| Crystal | Symmetry | System | Functional | Remark | Result |
|---|---|---|---|---|---|
| ScAl3N4 | Cm, monoclinic | - | DFT (r2SCAN) | - | lattice thermal conductivity along a at 300 K by the Boltzmann equation in r2SCAN 75.81 W/(m K); lattice thermal conductivity along b at 300 K by the Boltzmann equation in r2SCAN 107.45 W/(m K); lattice thermal conductivity along c at 300 K by the Boltzmann equation in r2SCAN 72.92 W/(m K); free path beyond which half of the heat is carried at 300 K by the Boltzmann equation in r2SCAN 127.4 nm; mean lattice thermal conductivity with one isotope of each element at 300 K by the Boltzmann equation in r2SCAN 84.61 W/(m K); share of the heat-carrying phonons' scattering that is by four-phonon collisions at 300 K by the Boltzmann equation in r2SCAN 2.0 % |
| BaMg2Ge2 | I4/mmm, tetragonal | - | phonons alone in r2SCAN, at 300 K | - | mean free path of electrons at 300 K in r2SCAN 10.8 nm |
| Ti5Si2N3 | R-3m, rhombohedral | - | phonons alone in r2SCAN, at 300 K | - | mean free path of electrons at 300 K in r2SCAN, with any correction for spin-orbit coupling 5.9 nm; phonon-limited resistivity at 300 K in r2SCAN, with any correction for spin-orbit coupling 31.80 μΩ cm |
| Ca4TeSe3 | R3m, rhombohedral | - | Slack's formula on r2SCAN+rVV10's elastic constants | - | lattice thermal conductivity at 300 K by Slack's formula 0.061 W/(m K) |
| HgZn2Se3 | Imm2 | (100) surface | r2SCAN+rVV10 | - | ionization energy 5.81 eV |
| Ca2Cu(PO4)2 | P-1, triclinic | - | r2SCAN+U+rVV10 | - | density 3.35 g/cm³; energy above competing phases 4 meV/atom |
| La2RhAu | P2_1/m, monoclinic | - | DFT (r2SCAN) | - | net magnetic moment 0.00 μB/atom |
| MnCo5Al4 | P4/mmm, tetragonal | - | DFT (r2SCAN) | the magnetic order is undecided | largest atomic moment 3.17 μB; magnetisation 0.49 T; size of the spin polarisation at Fermi level 40 %; lead of parallel spins over the best other order 0.0 meV per magnetic atom |
| GaSiO3 | P-31m, trigonal | - | DFT (r2SCAN) | - | density 4.22 g/cm³; energy above competing phases 234 meV/atom; cohesive energy 5.49 eV/atom |
| NaTa3O8 | P2_1/c, monoclinic | - | hybrid DFT (HSE06) | without LO-TO splitting | highest zone-center phonon frequency 942 cm-1 |
| Pt4BeZn3 | P4/mmm, tetragonal | - | DFT (r2SCAN) | - | bulk modulus 205 GPa |
| YBO3 | Cmcm, orthorhombic | - | DFT (r2SCAN) | - | density 4.50 g/cm³; energy above competing phases -82 meV/atom; cohesive energy 7.14 eV/atom |
| six-layer hexagonal BaRuO3 | - | - | r2SCAN+DMFT at 600 K with no U on the anions | - | weight of the conductivity under 0.5 eV by DMFT, as a share of the bands' 87 %; daylight transmittance of a 10 nm film by DMFT 74.9 %; solar absorptance of a metal's flat surface by DMFT 69 %; absorption coefficient at 633 nm by DMFT 9.6 per μm; reflectance at 633 nm by DMFT 13 %; paramagnet's gap in DMFT's optics 0.0 eV |
| PbCu2CdTe2S2 | C2, monoclinic | - | r2SCAN+rVV10, with independent particles | - | film's extinction coefficient k at 365 nm 1.12; film's refractive index n at 365 nm 2.95 |
| RbCaF3 | Pm-3m, cubic | - | r2SCAN, averaged at 300 K, over all directions | - | mean hole mass 5.24 mₑ |
| BeSnSb2 | I-42d, tetragonal | - | PBEsol-1/2 | - | excess of the least direct gap over the band gap in PBEsol-1/2 0.19 eV |